Computed values

- Fe₃NiO₄ [Pm3̄m]: PBE ρ_calc 6.090 g/cm3, ⟨d_NN⟩ 2.147 Å, cell length a 4.293 Å, Fe–neighbour distance averaged over the 6 closest atoms 2.147 Å, Ni–neighbour distance averaged over the 6 closest atoms 2.147 Å
- Ni₆PGa₂ [P6̄2m]: PBE ρ_calc 8.158 g/cm3, ⟨d_NN⟩ 2.318 Å, cell length a 6.307 Å, unit-cell edge length c 3.088 Å, Ga–neighbour distance averaged over the 9 closest atoms 2.470 Å